Task: estimate the HSE06 at r2SCAN's lattice result for sulfur incorporated on the silicon sublattice (S_Si) in zincblende Si₀.₅Ge₀.₅ (ordered alloy, +2 charge state, T_d symmetry).
Answer: average distance between the defect S and its 4 neighbouring Ge atoms in a supercell of 64 lattice sites sampled at a single k-point 2.510 Å